Simulation summary

crystal, symmetry, case, method, remark, effective mass of electrons [m₀]
NbIrCuAl, F-43m, -, HLE17, doubtful: the gap is so narrow that the bands may be inverted, 0.21
LiO2Cl, "P4_2/ncm, No. 138", "freestanding sheet, 2-layer stack", r2SCAN+D3(BJ), -, 0.89
In3GaP3Sb, "Amm2, No. 38", -, HSE, -, 0.08
GaB4P4Sb, "I-4, No. 82", -, r²SCAN, -, 0.31
BaSr3Sn2O8, Amm2, -, GGA-PBEsol, -, 0.36
thallium mercury indium bromide (TlHgInBr6), "P312, No. 149", -, SOGGA11, doubtful: it relaxed to a cell whose proportions differ from the given one's by over 8%, 1.00
GeBi2Se4, "R-3m, No. 166", -, r2SCAN+rVV10, -, 0.17
ordered Si0.25Ge0.75S2, "I-42m, No. 121", -, r2SCAN+D3(BJ), -, 0.34